Task: estimate the r2SCAN+rVV10 result for KTaW6S14 [P-6].
Answer: ΔHf -1.01 eV/atom